| Compound | Symmetry | Case | Theory | Remark | Result | experimental value |
|---|---|---|---|---|---|---|
| stannite Cu2CdSiTe4 | I-42m | Hg substituting for Cd, 1 in 4 | r²SCAN | - | lattice constant a 6.152 Å; lattice constant c 11.84 Å; mean distance from the doped site to its 4 nearest neighbours 2.850 Å; change in volume per atom 0.017 % | - |
| Ca<sub>3</sub>Se<sub>4</sub>Sn(110) | P4/mmm | 11.8 Å thick layer | SCAN+rVV10 | doubtful: it includes the strain energy of another functional's geometry | surface energy 0.46 J/m2 | - |
| Ca<sub>8</sub>InMg<sub>2</sub>(100) | Imm2 | 8.2 Å thick layer | HSE | doubtful: it includes the strain energy of another functional's geometry | surface energy 0.53 J/m2 | - |
| Co<sub>8</sub>Cu | I4/mmm | - | GGA-PBEsol | - | transverse speed of sound in a polycrystal 3.365 km/s; elastic Debye temperature 511.2 K | - |
| CGeSi<sub>2</sub> | C2 | - | r²SCAN | - | formation energy 0.15 eV/atom | - |
| Ba2HgAsSb | P21/m | (010) surface, 9.4 Å film | r²SCAN | - | computed band gap 1.08 eV | - |
| F<sub>3</sub>HMgRb<sub>2</sub> | Immm | - | HISS+SOC | - | computed smallest direct gap 7.253 eV; hole mass (harmonic mean over directions) 2.325 m_e | - |
| Pb3SeTe2 | Pmmn | (010) surface, 6.4 Å film | HSE | - | mean distance to the nearest neighbour 2.931 Å; distance between the film's outermost nuclei 3.432 Å; shortest distance between two atoms 2.789 Å | - |
| RhCo2Ni3Al6 | P4mm | Ir substituting for Rh, 1 in 4 | GGA-PBEsol | - | lattice constant a 2.867 Å; lattice constant c 17.29 Å; mean distance from the doped site to its 14 nearest neighbours 2.714 Å; change in volume per atom 0.120 % | - |
| RbTaP2O8 | C2/m | neutral P vacancy, 36-atom cell | GGA-PBEsol | - | net spin moment of the cell 1 μB; largest spin moment on one atom 0.606 μB | - |
| Si<sub>3</sub>Ta<sub>5</sub> | Fmmm | substitutional In impurity at the Ta site (In<sub>Ta</sub>) (11-fold site), sublattice concentration 1/20 | WC | - | density of states within about 0.4 eV of the Fermi level 0.362 states/eV per atom | - |
| FePtSc<sub>2</sub> | Fm-3m | substitutional Al impurity at the Fe site (Al<sub>Fe</sub>), sublattice concentration 1/8 | GGA-PBEsol | - | lattice constant a 6.367 Å; mean distance from the doped site to its 8 nearest neighbours 2.843 Å; change in volume per atom 1.972 % | - |
| stibnite S<sub>3</sub>Sb<sub>2</sub> | Pnma | substitutional Mn impurity at the Sb site (Mn<sub>Sb</sub>) (5-fold site), sublattice concentration 1/16 | rVV10 | - | substitution energy 0.03 eV | - |
| Au<sub>2</sub>Zr | I4/mmm | substitutional Cd impurity at the Au site (Cd<sub>Au</sub>), sublattice concentration 1/18 | PET-OMAD-S (machine-learned potential) | - | substitution energy 1.14 eV | - |
| AgLa<sub>3</sub>Pd<sub>2</sub> | R-3c | neutral Ag antisite on the Pd site (Ag<sub>Pd</sub>), 24-atom supercell, elemental reference states | rev-vdW-DF2 | doubtful: it includes the strain energy of another functional's geometry | formation energy 1.27 eV | - |
| Hf<sub>2</sub>MgSb<sub>8</sub>Sr<sub>3</sub>Zr<sub>2</sub> | C2/m | - | GGA-PBEsol | - | energy of mixing from Mg2HfZrSb4 and Sr2HfZrSb4 in the P2/m structure 18.65 meV/atom | - |
| C<sub>2</sub>Ga<sub>2</sub>TaV<sub>3</sub>(11-20) | P3m1 | 4.4 Å thick layer | r²SCAN | - | density of states within about 0.2 eV of the Fermi level 0.507 states/eV per atom | - |
| MgTi2Pd9 | P4/mmm | neutral Pd vacancy (site 3 of 4), 48-atom cell | GGA-PBEsol | - | density of states within about 0.4 eV of the Fermi level 0.590 states/eV per atom | - |
| AgZnVO4 | - | (100) film, about 8 Å thick | HSE | - | electron affinity 4.29 eV | - |
| Ge<sub>3</sub>MoNb<sub>4</sub>(101) | I4/mcm | 9.0 Å thick layer | r²SCAN | - | surface energy 1.96 J/m2 | - |
| Mg2YAu2 | I4/mmm | (100) surface, 4.0 Å film | HSE | - | density of states within about 0.2 eV of the Fermi level 0.618 states/eV per atom | - |
| SeZn | - | substitutional Rh impurity at the Zn site (Rh<sub>Zn</sub>), sublattice concentration 1/16 | HSE | - | computed widest gap near the Fermi level 1.767 eV; computed gap between filled and empty levels 1.767 eV; net spin moment of the cell 3 μB; largest spin moment on one atom 1.877 μB | undoped SeZn (F-43m): band gap = 2.69 eV |
| Cl<sub>3</sub>Fe | P1 | - | vdW-DF-C09 | - | largest spin moment on one atom 3.606 μB | Cl3Fe (R-3): ordered moment = 4.3 μB (for Fe, 4.2 K) |
| AuGa<sub>6</sub>Ru<sub>5</sub> | Immm | neutral Au antisite on the Ru site (Au<sub>Ru</sub>) (site 2 of 3), 24 atoms/cell | r²SCAN | - | largest shift of a host atom 0.145 Å | - |